rVV10 gives RhO2F6 [P-1] (at 8 GPa) a net magnetization of 0.11 μB per atom.
PBEsol predicts that B2 Fe1 In1 O6 [R-3, #148] (under uniaxial strain of -2% in the [11-20] direction) (remark: not the ground state) has a net magnetization of 0.50 μB per atom.
PBEsol gives Cr1 Ga1 Ru2 [Fm-3m, #225] a net magnetization of 0.29 μB per atom.
r2SCAN gives Cl1 Fe1 Li1 O6 [P312, #149] a net magnetization of 0.22 μB per atom.
BEEF-vdW gives V3Cu [Pm-3n] a net magnetization of 0.22 μB per atom.
PBEsol+SOC gives C1 N2 Ni1 [Cmcm, #63] a net magnetization of 0.00 μB per atom.
r2SCAN predicts that ordered CuSn0.5Si0.5O3 [Pmm2, #25] (shear strain of +1.5% between the [100] and [010] directions) (remark: not the ground state; doubtful: it relaxed to a cell whose proportions differ from the given one's by over 8%) has a net magnetization of 0.20 μB per atom.
HSE06 predicts that Au1 V1 [P4/nmm, #129] has a net magnetization of 0.55 μB per atom.